First-principles data

| compound | space group | theory | result | measured |
|---|---|---|---|---|
| rhombohedral Pt<sub>3</sub>Ga<sub>2</sub>Al<sub>3</sub> | R-3m, No. 166 | r2SCAN | density 10.12 g/cm³; energy above competing phases 38 meV/atom; cohesive energy 5.06 eV/atom; states at Fermi level 0.34 per eV per atom | - |
| cubic Zr<sub>3</sub>Pt | Pm-3n, No. 223 | PBE | bulk modulus 131 GPa | - |
| rhombohedral YAgS<sub>2</sub> | R3m, No. 160 | HSE06 | theoretical band gap 2.7 eV | - |
| tetragonal RbSb<sub>4</sub>F<sub>13</sub> | I4/m, No. 87 | r2SCAN+D3 | density 4.68 g/cm³; energy above competing phases 72 meV/atom | - |
| monoclinic ordered FeSe<sub>0.5</sub>S<sub>1.5</sub> | Pc, No. 7 | HSE06 | theoretical band gap 2.0 eV | - |
| α-CoI<sub>2</sub> | - | r2SCAN+rVV10 | density 5.67 g/cm³; cohesive energy 2.88 eV/atom | density = 5.68 g/cm³ (288 to 298 K), cohesive energy = 2.52 eV per atom (heats of formation) |
| orthorhombic MgSeO<sub>3</sub> | Pnma, No. 62 | r2SCAN | density 4.42 g/cm³; energy above competing phases 37 meV/atom; cohesive energy 4.31 eV/atom | - |
| KTi3Cl6 | P-31m, trigonal | r2SCANh | theoretical least direct gap 0.70 eV; density 2.54 g/cm³ | - |